ScPtSi (Pnma), r2SCAN structure, axes b < a < c by LAK => (ρ₀λ)_a, constant mean free path 25.7 ×10⁻¹⁶ Ω m², product of bulk resistivity and electron mean free path for current along b, with constant mean free path 10.2 ×10⁻¹⁶ Ω m², resistivity–mean free path product for transport along c, constant-λ approximation 33.6 ×10⁻¹⁶ Ω m², resistivity × mean free path (constant MFP, based on direction-averaged conductivity) 18.0 ×10⁻¹⁶ Ω m²
CH₃C(CH₂)CH₃(ads) on CoAl(110) with Al/Co termination by rev-vdW-DF2 (remark: this method missed its lab check) => E_ads (negative if bound) -1.22 eV, formation energy relative to CH₄(g) and H₂(g) 2.07 eV
Al₃Zr (I4/mmm, No. 139), Si atom occupying an Al lattice site, Al site (4c) in the ZrAl3-type structure by r2SCAN + defect scattering theory (remark: not checked against measurements) => direction-averaged residual resistivity per atomic percent in the dilute limit 1.68 μΩ cm per at.%, specific residual resistivity along the a axis (dilute limit) 1.01 μΩ cm per at.%, dilute-limit defect resistivity per at.% for current along c 3.02 μΩ cm per at.%
amorphous HfO₂ bearing 6.7 OH groups per square nanometer, C atom (bonded to 3 H and C; the higher in binding energy of 2 such) of intact adsorbed iPrOH, adsorbate coverage of 0.84 per nm² by r2SCAN on r2SCAN+rVV10 geometries (remark: one small patch, and a learned potential made the glass) => ground-state QTAIM charge of C 0.00 e, C Bader charge (core-hole state, incl. hole charge) -1.12 e, adsorbate Bader electron gain in the core-hole state (overstates charge transfer) 0.10
Si2ON2 (Cmc21), P on O's site by r2SCAN with HSE06 band edges (remark: this method missed its lab check) => minimum stable charge state -1 e
Hf₀.₅Zr₀.₅O₂, polar orthorhombic Pca21 structure, O sublattice 1.56% vacant with no charge compensation, epitaxial constraint: polar phase (001), biaxial strain -2%, orientation of lowest energy for this phase, 1 SQS, Hf₁₆Zr₁₆O₆₃ by r2SCAN+rVV10 => average effective coordination number of Hf 6.8, mean Hf bond length 2.132 Å, average effective coordination number of Zr 6.5, mean Zr bond length 2.142 Å, average effective coordination number of O 3.4, mean O bond length 2.135 Å
aqueous-phase hydrolysis of the Si-C linkage by H₃O⁺ in the Si(OH)₂F-CH₃ cluster representing a low-κ organosilicate dielectric, 3 additional explicit waters, etchant concentration 1 mol/L, direct mechanism with no adduct formation, alternative to the lowest-energy path located by PBE0-D3(BJ)/SMD//B3LYP-D4 (remark: this method missed its lab check; probably too high, as the hydronium must stay beside the bond) => Gibbs free energy barrier at 25 °C (largest rise from the reactants or any preceding minimum) 191.1 kJ mol⁻¹
MoO₂Cl₂(ads) on B-precovered Mo(110) with an B areal density of 23.2 × 10^14 cm⁻², supercell area of 1.12 nm² by RPBE//rev-vdW-DF2 (remark: the same calculation in rev-vdW-DF2 missed its lab check on clean surfaces; it may split as it lands) => adsorption energy relative to that on the clean surface (positive = destabilized) 2.41 eV